Computed values

Compound  Theory  Remark  Transition-state Ir–C bond length for the bond being broken [Å]  Bader charge on the adsorbate in the transition state (net) [e]  ZPE(TS) − ZPE(reactant state) [eV]
surface step Ir(cyclo[CCH2CH2CHCHCH2CH2CH])(C5H4Et)* → Ir(C5H4Et)* + cyclo[CCH2CH2CHCHCH2CH2CH]* on Ir(100)  rev-vdW-DF2  the saddle has no imaginary mode on a rigid slab; the barrier may be too low, as DFT didn't follow the whole path  3.10  -0.46  -0.04